Computed values

1. 2H-tungsten diselenide, Re–vacancy complex (Re_W–Vac_Se), 2H polytype, experimental lattice constants, charge state -1: r2SCAN (remark: such values missed their lab check, which had only other elements) initial-state Se 3d binding-energy shift from the perfect crystal (mean over 2 atoms 2.5 Å from the defect's centre) -0.26 eV, initial-state W 4f binding-energy shift from the perfect crystal (mean over 2 atoms 2.5 Å from the defect's centre) -0.63 eV, initial-state Se 3d binding-energy shift from the perfect crystal (one atom 2.7 Å from the defect's centre) -0.45 eV, initial-state Se 3d binding-energy shift from the perfect crystal (mean over 2 atoms 3.4 Å from the defect's centre) -0.47 eV, initial-state W 4f binding-energy shift from the perfect crystal (mean over 2 atoms 3.5 Å from the defect's centre) -0.29 eV, initial-state Se 3d binding-energy shift from the perfect crystal (mean over 2 atoms 3.5 Å from the defect's centre) -0.26 eV